{"formula": "orthorhombic Au₆Cu₅Sc", "sg": "Cmmm", "xc": "r2SCAN", "wavelength of the reflectance dip [nm]": 500, "reflectivity at the dip [%]": 55}
{"formula": "NaAgS5", "sg": "P2/c", "xc": "r2SCAN+rVV10 shifted to the HSE06 gap", "refractive index n_b at 589 nm": 2.22, "principal refractive index at 589 nm (11° from a)": 2.31, "principal index of refraction at λ = 589 nm with vibration direction 44° from c": 2.67}
{"formula": "Cs2MgTiTe4", "sg": "Fddd", "xc": "r2SCAN+rVV10", "5p-projected electron count per Te site in the occupied bands": 4.9, "DOS-weighted average of E − E_VBM over occupied Te 5p states [eV]": -1.63}
{"formula": "tetragonal InRu₂Si", "sg": "P4/mmm", "xc": "r2SCAN", "enthalpy of formation [eV per atom]": -0.35}
{"formula": "orthorhombic Al₃Ir₂NiTi₂Hf", "sg": "Amm2", "xc": "r2SCAN", "mean net atomic charge of Hf from Bader analysis [e]": 1.60, "mean net atomic charge of Ti from Bader analysis [e]": 1.47, "mean net atomic charge of Ni from Bader analysis [e]": -3.09, "mean net atomic charge of Ir from Bader analysis [e]": -2.97, "mean net atomic charge of Al from Bader analysis [e]": 1.50}
{"formula": "monoclinic Zn₄PdNi", "sg": "C2/m", "xc": "r2SCAN", "abs. cross section per particle volume (small sphere in water, 400–700 nm) [μm²/μm³]": 18, "abs. cross section per particle volume (small sphere in water, 700–1350 nm) [μm²/μm³]": 4.5}
{"formula": "monoclinic YbO₂H₂Cl", "sg": "P2₁/m", "xc": "r2SCAN+rVV10", "stiffness matrix element C46 [GPa]": 5.0}
{"formula": "diindium pentatelluride(II)", "xc": "r2SCAN+rVV10", "ratio of bulk modulus to shear modulus": 1.69, "compressional wave velocity [km s⁻¹]": 2.40, "transverse wave speed c_T [km s⁻¹]": 1.38, "average acoustic velocity [km s⁻¹]": 1.53, "Θ_D [K]": 140, "minimum lattice thermal conductivity κ_min [W m-1 K-1]": 0.27}